DFT results

With PET-MAD-S 1.6 (machine-learned potential), we obtain for a (100)-oriented surface of GaIr2Ta in I4/mmm, #139 (4.0 Å thick film) a surface energy of 2.53 J/m2.

With r2SCAN+D3(BJ), we obtain for the (001) surface of Ca2NH in Fd-3m (12.5 Å film) a surface energy of 0.84 J/m2.